Calculated properties

| Compound | Symmetry | Case | Method | Remark | Result |
|---|---|---|---|---|---|
| InGaZnO4 | P2/m | Zn on Ga's site next to Zn on Ga's site, Ga and Zn ordered in rows, charge 0, spin 1, about C2h symmetry | PBEsol on HSE06 geometries | a mean over unlike nuclei or directions; not a gapped ground state in this method | net spin magnetization summed over all Ga sites 0.00 electrons; net spin magnetization summed over all In sites 0.00 electrons; net spin magnetization summed over all O sites 1.77 electrons; net spin magnetization summed over all Zn sites 0.23 electrons |
| hexagonal GaN | - | Li-for-Ga substitution, charge state +1, total spin 3/2, point group approx. Cs | r2SCAN on HSE06 geometries | a lower, rearranged state exists; the ground state is unsure | net spin magnetization summed over all Ga sites -0.10 electrons; net spin magnetization summed over all Li sites 0.07 electrons; net spin magnetization summed over all N sites 3.02 electrons |